DFT results

We ran rev-vdW-DF2 on AsCl5 (Pmmn) and found that its average volume per atom is 28 Å³/atom.

When tetragonal RaBaZnN₂ (P4/mmm, no. 123) is calculated with r2SCAN meta-GGA, the optical dielectric constant calculated with r2SCAN is 6.39.